Calculated properties

Within ωB97M-V/SMD//B3LYP-D4, Si-Si cleavage by OH⁻(aq) in SiGe modeled as the SiF3-Si(SiH3)2GeH3 cluster (3 additional explicit H₂O, etchant at 1 mol L⁻¹, associative reaction path) (remark: this method missed its lab check; no saddle was found, so a constrained structure stands in for it) is found to have a ΔEel(separated reactants → TS1, Si–O formation + H transfer) of -29.1 kJ/mol. cleavage of Si-O in Si(CH2NH2)(OH)2-OSiH3(aq) under acid hydrolysis by H3O⁺, cluster model of a low-k dielectric film or silane monolayer (3 additional explicit H₂O, etchant at 1 mol L⁻¹, associative reaction path) was studied in ωB97M-V/SMD//B3LYP-D4 (remark: this method missed its lab check), where its ΔEel(separated reactants → TS1, Si–O formation + 2 H transfers) equals -58.7 kJ/mol, its electronic energy of the intermediate (IM, adduct) relative to the separated-reactant asymptote equals -62.3 kJ/mol and its relative electronic energy of transition state 2 (Si-O scission and H transfer, separated reactants as zero) equals -54.3 kJ/mol. the cleavage of the Si–O bond in the Ti silicate model cluster Si(OH)3-OTi(OH)3 by aqueous OH⁻ (3 additional explicit H₂O, etchant at 1 mol L⁻¹, associative reaction path) was studied in ωB97M-V/SMD//B3LYP-D4 (remark: this method missed its lab check; includes the metal's uptake of water; the metal may hold too few waters; forms with a further bridge, which can be much lower, were left out), where its ΔEel(separated reactants → TS1, Si–O formation + H transfer) equals -83.7 kJ/mol. the aqueous cleavage of the Si-O bond of Si(OH)3-OSiH3 (a cluster model of SiO2) by H3PO4 (2 further explicit waters, etchant at 1 mol/L, associative path) was studied in ωB97M-V/SMD//B3LYP-D4 (remark: this method missed its lab check; a structure keeps a stray imaginary mode), where its electronic energy of the first saddle point (Si–O bond formation) measured from the separated reactants equals -16.4 kJ/mol and its ΔE_elec of INT2 (adduct) vs. separated reactants equals -5.5 kJ/mol. Within ωB97M-V/SMD//B3LYP-D4, the H3PO4-assisted aqueous-phase reaction GeH(GeH3)2-GeH3 + H2O (Ge–Ge cleavage, Ge cluster model) (3 more waters included explicitly, 1 mol dm⁻³ etchant, proceeds directly with no adduct) (remark: this method missed its lab check; no saddle was found, so a constrained structure stands in for it) is found to have an electronic energy of the first transition state relative to the separated reactants (Ge-O forms and Ge-Ge breaks) of 134.8 kJ/mol. the aqueous reaction GeF3-NH2 + F⁻ (Ge–N cleavage, cluster model of an oxidized Ge nitride surface) (3 additional explicit H₂O, etchant at 1 mol L⁻¹, associative reaction path) was studied in ωB97M-V/SMD//B3LYP-D4 (remark: this method missed its lab check; no saddle was found, so a constrained structure stands in for it), where its electronic energy of the first saddle point (Ge–O bond formation) measured from the separated reactants equals -30.4 kJ/mol. Within ωB97M-V/SMD//B3LYP-D4, aqueous-phase Si–H bond breaking induced by the OH⁻ ion in the Si native-oxide model cluster Si(OSiH3)3–H (3 additional explicit H₂O, etchant at 1 mol L⁻¹, associative reaction path) (remark: this method missed its lab check) is found to have a ΔEel(separated reactants → TS1, Si–O formation + H transfer) of -21.1 kJ/mol and an electronic energy of the hydrogen-transfer transition state (TS3) referenced to the infinitely separated reactants of -37.5 kJ/mol.